Relaxed structures from a DFT study of Cu on Ga's site at the Ga core of the 30° Shockley partial in GaP (F-43m)

They can include metastable forms and reference structures, such as a clean host or a free molecule. Learned potentials proposed many of the starting structures, and made any amorphous part.

The defect in the dipole's cell (CuGa287P288), relaxed in r2SCAN:
576
Lattice="20.6184 -18.908 0.9328 19.5518 18.908 -0.8187 0 0 15.4207" pbc="T T T"
P 12.016 9.047 -0.346
Ga 27.62 9.827 -0.278
P 16.534 5.895 -0.173
Ga 25.435 6.679 -0.184
P 18.738 9.034 -0.159
P 25.41 9.033 -0.198
Ga 14.261 9.833 -0.226
Ga 20.963 9.817 -0.15
P 14.283 12.192 -0.215
P 21.071 2.74 -0.057
Ga 16.6 3.541 -0.106
Ga 23.284 3.529 -0.076
P 23.223 5.887 -0.138
Ga 18.764 6.677 -0.14
P 20.966 12.176 -0.124
Ga 16.519 12.974 -0.134
Ga 23.184 12.96 -0.148
P 16.589 15.335 -0.063
P 23.207 15.319 -0.081
Ga 18.821 16.128 -0.03
P 12.473 -0.44 0.142
Ga 14.63 0.399 0.057
Ga 21.191 0.383 0.055
Ga 25.822 -2.768 0.247
Ga 12.493 -2.805 0.277
P 28.17 -6.677 0.391
Ga 10.314 -6.056 0.449
P 30.437 -3.464 0.399
Ga 30.418 -5.847 0.475
P 10.346 -3.742 0.455
P 8.07 -6.74 0.567
Ga 5.858 -2.791 0.683
Ga 32.741 -2.74 0.761
P 5.901 -0.413 0.817
Ga 3.75 0.422 0.918
P 39.613 -0.407 1.039
Ga 37.398 0.392 1.077
P 4.056 2.77 1.149
P 32.858 -0.364 1.178
Ga 6.326 3.542 1.216
P 6.384 5.903 1.317
Ga 33.166 3.615 1.433
P 33.2 5.963 1.475
Ga 8.639 6.662 1.5
P 9.211 -0.6 1.615
P 10.986 2.697 1.625
P 30.954 2.887 1.621
Ga 28.748 6.748 1.629
P 28.741 9.088 1.637
Ga 10.899 9.859 1.559
Ga 13.214 3.532 1.735
P 13.162 5.892 1.659
P 26.555 5.908 1.737
Ga 15.402 6.677 1.74
P 15.387 9.034 1.713
Ga 24.297 9.814 1.739
P 17.727 2.746 1.847
Ga 26.603 3.547 1.806
P 19.885 5.887 1.797
Ga 22.107 6.672 1.791
P 22.079 9.03 1.774
Ga 17.62 9.821 1.767
P 17.637 12.18 1.793
P 24.293 12.171 1.763
Ga 19.864 12.968 1.815
P 28.886 -0.402 1.933
P 24.401 2.745 1.859
Ga 19.95 3.53 1.86
P 19.918 15.33 1.889
Ga 22.141 16.128 1.877
P 15.657 -0.398 2.037
P 22.318 -0.408 1.994
Ga 11.304 0.375 1.995
Ga 17.87 0.392 1.999
Ga 24.523 0.385 1.975
P 18.004 -16.145 2.106
Ga 20.229 -15.347 2.078
P 20.232 -3.545 2.114
Ga 15.78 -2.755 2.135
Ga 22.456 -2.766 2.122
P 20.294 -12.985 2.159
Ga 15.866 -12.176 2.217
Ga 22.526 -12.2 2.172
P 15.867 -9.821 2.243
P 22.549 -9.837 2.202
Ga 24.787 -9.057 2.246
Ga 18.09 -9.041 2.201
P 18.066 -6.684 2.188
P 24.778 -6.694 2.224
Ga 20.291 -5.904 2.175
P 13.573 -3.557 2.222
P 26.974 -3.544 2.211
Ga 29.215 -2.736 2.244
Ga 30.95 0.615 2.225
Ga 13.613 -5.915 2.263
Ga 27.018 -5.908 2.291
Ga 9.187 -2.888 2.305
P 29.281 -9.867 2.393
Ga 11.417 -9.064 2.372
P 11.404 -6.717 2.398
P 31.538 -6.671 2.443
Ga 6.954 -5.961 2.509
Ga 33.795 -5.913 2.637
P 6.972 -3.609 2.558
Ga 7.205 0.391 2.627
P 33.841 -3.55 2.717
Ga 36.104 -2.79 2.807
P 2.723 -0.409 2.849
Ga 0.522 0.4 2.894
P 36.33 -0.423 3.004
Ga 34.14 0.361 3.071
P 7.496 2.708 3.132
P 34.25 2.755 3.309
Ga 32.097 6.732 3.421
Ga 9.777 3.445 3.477
P 9.774 5.833 3.46
P 29.86 6.022 3.545
P 12.016 9.039 3.513
Ga 29.884 3.699 3.557
Ga 12.014 6.663 3.563
Ga 14.261 9.821 3.628
Ga 27.627 9.843 3.582
P 14.282 12.185 3.645
P 14.352 2.742 3.706
P 27.73 2.756 3.717
P 16.53 5.885 3.684
P 23.228 5.891 3.719
Ga 18.761 6.673 3.717
Ga 25.441 6.687 3.668
P 18.74 9.032 3.698
P 25.415 9.043 3.658
Ga 20.966 9.819 3.705
P 20.979 12.181 3.732
Ga 16.522 12.964 3.724
Ga 23.201 12.97 3.708
P 21.077 2.743 3.8
Ga 16.59 3.529 3.754
Ga 23.288 3.532 3.78
P 16.58 15.326 3.804
P 23.255 15.335 3.775
Ga 18.814 16.123 3.83
P 19.009 -0.401 3.924
P 25.615 -0.411 3.932
Ga 14.478 0.394 3.935
Ga 21.216 0.387 3.915
Ga 27.81 0.372 3.874
P 21.33 -16.14 3.999
Ga 23.568 -15.343 4.015
Ga 19.116 -2.759 4.033
P 12.233 -0.415 4.04
Ga 16.906 -15.346 4.051
P 16.963 -12.981 4.126
P 23.64 -12.982 4.102
Ga 19.186 -12.194 4.094
P 19.2 -9.831 4.125
Ga 21.429 -9.049 4.126
P 21.412 -6.689 4.111
Ga 16.955 -5.903 4.117
Ga 23.646 -5.913 4.137
P 23.59 -3.552 4.07
P 16.902 -3.546 4.06
Ga 12.44 -2.768 4.137
Ga 25.823 -2.767 4.106
Ga 25.883 -12.202 4.168
P 25.916 -9.835 4.188
Ga 14.761 -9.045 4.182
P 14.739 -6.691 4.174
P 28.175 -6.672 4.246
P 30.442 -3.451 4.248
P 12.546 -9.836 4.266
Ga 28.163 -9.05 4.294
Ga 10.258 -5.894 4.314
Ga 30.421 -5.844 4.336
P 10.22 -3.505 4.325
P 8.059 -6.713 4.427
Ga 5.932 -2.791 4.534
Ga 32.742 -2.755 4.645
P 6.176 -0.423 4.63
Ga 3.925 0.395 4.745
Ga 31.019 0.619 4.727
P 39.584 -0.413 4.914
P 33.07 -0.419 5.028
Ga 37.39 0.395 4.968
P 4.084 2.757 4.996
Ga 6.343 3.53 5.057
P 6.393 5.896 5.162
Ga 33.197 3.619 5.257
P 33.212 5.964 5.325
Ga 8.643 6.661 5.349
P 31.001 2.87 5.427
Ga 10.897 9.858 5.415
P 10.942 2.673 5.505
P 13.15 5.874 5.521
Ga 28.751 6.744 5.49
P 28.742 9.085 5.497
Ga 13.193 3.508 5.6
Ga 26.608 3.546 5.627
P 26.557 5.907 5.59
Ga 15.394 6.667 5.595
Ga 22.106 6.672 5.644
P 15.383 9.027 5.568
P 22.077 9.029 5.631
Ga 17.618 9.816 5.622
Ga 24.294 9.811 5.595
P 17.638 12.177 5.649
P 24.287 12.166 5.626
P 17.731 2.747 5.7
P 24.406 2.745 5.714
Ga 19.952 3.531 5.714
P 19.886 5.888 5.653
Ga 19.865 12.968 5.667
P 19.923 15.33 5.739
Ga 22.146 16.133 5.719
P 15.675 -0.403 5.836
P 29.087 -0.349 5.776
Ga 17.881 0.393 5.824
Ga 24.53 0.386 5.849
Ga 20.226 -15.343 5.937
P 22.322 -0.406 5.867
P 18.001 -16.142 5.962
P 20.293 -12.981 6.014
Ga 22.524 -12.191 6.028
P 18.067 -6.681 6.048
Ga 20.293 -5.903 6.033
P 13.576 -3.562 6.044
P 20.234 -3.543 5.974
Ga 15.781 -2.76 5.975
Ga 22.459 -2.765 5.979
Ga 11.175 0.367 6.045
Ga 15.876 -12.173 6.068
P 15.871 -9.818 6.101
P 22.551 -9.829 6.057
Ga 18.093 -9.039 6.059
Ga 24.79 -9.049 6.104
P 24.788 -6.684 6.078
Ga 13.617 -5.919 6.102
Ga 27.031 -5.894 6.149
P 27.003 -3.525 6.061
Ga 29.25 -2.702 6.113
P 29.282 -9.868 6.246
Ga 11.418 -9.068 6.19
P 11.406 -6.722 6.189
P 31.534 -6.671 6.301
Ga 6.947 -5.97 6.38
Ga 9.155 -2.884 6.376
Ga 33.794 -5.928 6.504
P 6.948 -3.623 6.455
P 33.836 -3.566 6.577
P 2.75 -0.402 6.649
Ga 36.095 -2.791 6.679
Ga 0.54 0.399 6.723
Ga 7.076 0.409 6.682
P 36.308 -0.419 6.895
Ga 34.129 0.419 6.957
P 7.458 2.736 7.009
P 9.153 -0.594 7.061
P 34.257 2.784 7.162
Ga 9.754 3.466 7.347
P 9.765 5.846 7.318
Ga 32.098 6.745 7.265
Ga 29.889 3.621 7.358
P 29.881 5.968 7.39
Ga 12.009 6.67 7.419
P 12.014 9.044 7.37
Ga 27.62 9.827 7.44
P 16.533 5.897 7.54
Ga 25.436 6.678 7.521
P 25.41 9.032 7.514
Ga 14.261 9.825 7.483
P 14.283 12.181 7.507
P 14.373 2.743 7.56
P 27.723 2.775 7.565
Ga 16.598 3.542 7.606
Ga 23.286 3.53 7.631
P 23.223 5.888 7.575
Ga 18.762 6.677 7.572
P 18.737 9.034 7.555
Ga 20.962 9.817 7.561
P 20.965 12.176 7.591
Ga 16.519 12.97 7.577
Ga 23.183 12.96 7.565
P 23.208 15.319 7.635
Ga 27.911 0.421 7.675
P 21.073 2.741 7.655
P 16.586 15.331 7.664
Ga 18.82 16.125 7.685
P 21.335 -16.141 7.85
P 18.977 -0.399 7.785
P 25.702 -0.402 7.773
Ga 14.627 0.399 7.768
Ga 21.195 0.384 7.774
Ga 16.924 -15.34 7.913
Ga 23.575 -15.346 7.862
P 23.642 -12.985 7.949
P 16.888 -3.539 7.917
P 23.603 -3.543 7.92
Ga 19.107 -2.756 7.888
P 12.471 -0.44 7.853
P 16.968 -12.977 7.982
Ga 19.191 -12.191 7.952
Ga 25.888 -12.212 8.017
P 19.205 -9.829 7.981
P 25.916 -9.842 8.041
Ga 14.752 -9.04 8.036
Ga 21.434 -9.046 7.982
P 14.725 -6.683 8.031
P 21.419 -6.685 7.965
Ga 16.946 -5.898 7.973
Ga 23.653 -5.906 7.991
Ga 12.493 -2.805 7.988
Ga 25.84 -2.765 7.956
P 12.528 -9.812 8.118
P 28.171 -6.676 8.103
P 30.43 -3.462 8.117
Ga 28.161 -9.054 8.151
Ga 10.314 -6.055 8.16
Ga 30.418 -5.853 8.204
P 10.345 -3.741 8.166
P 8.069 -6.739 8.283
Ga 5.858 -2.79 8.397
Ga 32.734 -2.822 8.541
P 5.901 -0.413 8.531
Ga 3.749 0.421 8.635
P 32.978 -0.426 8.84
P 39.615 -0.41 8.772
Ga 37.403 0.388 8.842
P 4.054 2.77 8.862
Ga 6.325 3.541 8.927
P 6.383 5.902 9.028
Ga 33.221 3.632 9.117
Ga 30.996 0.61 9.242
P 33.208 5.972 9.172
Ga 8.638 6.663 9.211
P 9.211 -0.6 9.325
P 10.985 2.698 9.336
P 30.995 2.905 9.308
Ga 28.761 6.724 9.332
P 28.747 9.07 9.348
Ga 10.894 9.871 9.272
Ga 13.213 3.534 9.446
P 13.161 5.893 9.372
P 26.56 5.909 9.443
P 15.382 9.042 9.429
Ga 24.295 9.814 9.449
Ga 26.602 3.553 9.488
P 19.883 5.889 9.508
Ga 15.399 6.684 9.453
Ga 22.104 6.674 9.5
P 22.077 9.031 9.485
Ga 17.615 9.826 9.479
P 17.629 12.184 9.51
P 24.292 12.17 9.474
Ga 19.856 12.969 9.527
P 17.725 2.747 9.557
P 24.407 2.743 9.564
Ga 19.948 3.532 9.569
P 19.91 15.33 9.606
Ga 22.134 16.127 9.59
P 15.653 -0.398 9.748
P 22.346 -0.404 9.704
P 28.997 -0.414 9.693
Ga 11.303 0.376 9.706
Ga 17.866 0.393 9.709
Ga 24.564 0.385 9.682
P 18.007 -16.145 9.825
Ga 20.232 -15.347 9.794
P 20.239 -3.542 9.823
Ga 15.78 -2.756 9.845
Ga 22.466 -2.764 9.83
P 20.295 -12.984 9.871
Ga 15.878 -12.171 9.923
Ga 22.528 -12.198 9.883
P 22.55 -9.835 9.912
Ga 18.094 -9.038 9.911
P 18.07 -6.681 9.897
P 24.781 -6.69 9.933
Ga 20.296 -5.901 9.884
P 13.573 -3.558 9.932
P 26.987 -3.535 9.915
P 15.871 -9.818 9.951
Ga 24.788 -9.054 9.958
Ga 13.613 -5.917 9.972
Ga 27.023 -5.904 10.009
Ga 9.187 -2.887 10.017
Ga 29.258 -2.8 10.041
P 29.28 -9.868 10.105
Ga 11.419 -9.069 10.079
P 11.404 -6.721 10.108
P 31.536 -6.666 10.163
Ga 6.953 -5.959 10.221
Ga 33.79 -5.863 10.347
P 6.972 -3.608 10.27
Ga 7.208 0.392 10.339
P 33.773 -3.536 10.504
Ga 36.014 -2.814 10.516
P 2.721 -0.41 10.567
Ga 0.519 0.397 10.622
P 36.241 -0.424 10.729
P 7.497 2.709 10.842
Ga 34.056 0.433 10.863
P 34.25 2.803 11.028
Ga 32.106 6.726 11.128
Ga 9.778 3.448 11.188
P 9.774 5.836 11.17
P 29.877 5.979 11.249
P 12.014 9.047 11.224
Ga 29.855 3.645 11.263
Ga 12.012 6.672 11.274
Ga 27.63 9.837 11.288
Ga 14.253 9.85 11.343
P 14.351 2.743 11.416
P 27.702 2.776 11.428
P 16.527 5.89 11.395
P 23.228 5.892 11.426
Ga 18.758 6.676 11.428
Ga 25.44 6.687 11.375
P 18.737 9.035 11.409
P 25.415 9.042 11.366
Ga 20.963 9.821 11.416
P 14.263 12.21 11.364
P 20.975 12.182 11.443
Ga 16.5 12.982 11.435
Ga 23.198 12.97 11.418
P 21.077 2.743 11.505
Ga 16.588 3.532 11.464
Ga 23.287 3.534 11.483
P 16.546 15.341 11.514
P 23.252 15.334 11.485
Ga 18.781 16.122 11.54
P 19.01 -0.402 11.628
P 25.672 -0.41 11.639
Ga 14.476 0.394 11.645
Ga 21.217 0.386 11.613
Ga 27.863 0.428 11.599
P 21.327 -16.143 11.716
Ga 23.566 -15.344 11.729
Ga 19.118 -2.759 11.741
Ga 16.921 -15.333 11.77
P 16.965 -12.97 11.839
P 23.637 -12.985 11.814
Ga 19.19 -12.188 11.807
P 19.202 -9.826 11.836
Ga 21.432 -9.046 11.836
P 21.415 -6.685 11.82
Ga 16.955 -5.904 11.826
Ga 23.65 -5.909 11.847
P 16.903 -3.546 11.769
P 23.598 -3.546 11.779
Ga 12.44 -2.768 11.847
Ga 25.837 -2.776 11.817
P 12.232 -0.416 11.75
Ga 25.88 -12.204 11.879
P 25.912 -9.841 11.898
Ga 14.761 -9.047 11.891
P 14.738 -6.694 11.884
P 12.545 -9.842 11.973
Ga 28.155 -9.05 12.005
P 28.169 -6.68 11.956
Ga 10.259 -5.897 12.023
Ga 30.404 -5.799 12.044
P 10.221 -3.507 12.035
P 30.506 -3.444 11.962
P 8.061 -6.718 12.135
Ga 5.93 -2.79 12.245
Cu 32.689 -2.76 12.349
P 6.18 -0.423 12.341
Ga 3.93 0.394 12.456
P 39.546 -0.412 12.625
P 32.928 -0.498 12.705
Ga 37.335 0.385 12.686
P 4.086 2.757 12.706
Ga 6.344 3.531 12.767
P 6.394 5.897 12.872
Ga 33.208 3.642 12.992
P 33.206 5.981 13.045
Ga 8.644 6.666 13.059
Ga 10.897 9.881 13.122
Ga 31.021 0.634 13.151
P 10.944 2.674 13.216
P 30.979 2.932 13.186
P 13.15 5.877 13.23
Ga 28.756 6.729 13.197
P 28.745 9.074 13.198
Ga 13.194 3.511 13.311
P 26.554 5.912 13.298
Ga 15.392 6.675 13.305
P 15.379 9.036 13.277
P 22.076 9.028 13.339
Ga 17.614 9.823 13.331
Ga 24.294 9.81 13.304
P 24.287 12.164 13.334
P 17.731 2.746 13.408
P 24.395 2.743 13.419
Ga 19.952 3.531 13.421
Ga 26.588 3.558 13.36
P 19.886 5.888 13.361
Ga 22.106 6.671 13.353
P 17.631 12.183 13.355
Ga 19.859 12.97 13.376
P 19.913 15.332 13.443
Ga 22.138 16.133 13.426
P 15.675 -0.404 13.544
Ga 17.881 0.392 13.529
Ga 24.522 0.384 13.54
P 22.317 -0.409 13.561
P 28.998 -0.392 13.557
P 17.99 -16.148 13.681
Ga 20.217 -15.346 13.65
P 20.289 -12.983 13.727
Ga 22.521 -12.193 13.739
Ga 20.292 -5.903 13.743
P 20.233 -3.544 13.683
Ga 15.781 -2.761 13.684
Ga 22.458 -2.767 13.687
Ga 15.876 -12.168 13.784
P 15.87 -9.815 13.813
P 22.548 -9.832 13.768
Ga 24.787 -9.052 13.814
Ga 18.093 -9.038 13.77
P 18.067 -6.681 13.758
P 24.782 -6.688 13.791
Ga 13.617 -5.921 13.812
P 13.576 -3.564 13.754
P 26.987 -3.531 13.782
Ga 29.264 -2.78 13.788
Ga 11.176 0.368 13.756
Ga 11.419 -9.074 13.901
P 11.407 -6.727 13.898
Ga 27.024 -5.9 13.854
P 29.284 -9.865 13.955
P 31.537 -6.655 14.001
Ga 6.948 -5.971 14.087
Ga 9.156 -2.885 14.085
Ga 33.781 -5.835 14.22
P 6.949 -3.624 14.163
P 33.779 -3.495 14.224
Ga 36.016 -2.804 14.394
P 2.747 -0.402 14.352
Ga 0.536 0.398 14.417
Ga 7.079 0.409 14.391
P 36.209 -0.413 14.598
Ga 33.997 0.434 14.659
P 7.46 2.737 14.719
P 9.154 -0.594 14.771
P 34.234 2.796 14.897
P 9.766 5.848 15.027
Ga 32.09 6.746 14.995
Ga 9.755 3.467 15.057
P 29.866 5.984 15.112
Ga 12.01 6.673 15.128
Ga 29.855 3.643 15.152
P 14.375 2.742 15.269
P 27.694 2.775 15.282
Ga 27.819 0.419 15.429
P 18.974 -0.4 15.489
P 25.632 -0.408 15.478
P 21.334 -16.143 15.558
Ga 16.904 -15.339 15.626
Ga 23.574 -15.346 15.57
P 23.589 -3.55 15.635
P 16.886 -3.54 15.626
Ga 19.105 -2.757 15.597
P 16.961 -12.976 15.696
P 23.641 -12.986 15.659
Ga 19.185 -12.192 15.663
Ga 25.887 -12.212 15.726
P 19.201 -9.831 15.692
Ga 14.75 -9.04 15.75
Ga 21.43 -9.049 15.693
P 14.724 -6.683 15.743
P 21.414 -6.689 15.677
Ga 16.945 -5.899 15.684
Ga 23.647 -5.911 15.702
P 12.526 -9.811 15.833
P 25.916 -9.843 15.751
Ga 28.161 -9.053 15.856
